Calculated properties

- La6In2N in #225: DFT (PBEsol) (remark: without LO-TO splitting) highest-frequency Γ mode without LO–TO splitting 321 1/cm
- MgLu2SiO6 in #148: DFT (PBEsol) (remark: without LO-TO splitting) highest-frequency Γ mode without LO–TO splitting 761 1/cm
- Mg6Ir2Ag in P-3m1: MACE-MPA-0 (machine-learned potential) (remark: without LO-TO splitting) highest-frequency Γ mode without LO–TO splitting 312 1/cm
- CdHg4Se2Te3 in #119: DFT (PBEsol) (remark: without LO-TO splitting) highest-frequency Γ mode without LO–TO splitting 157 1/cm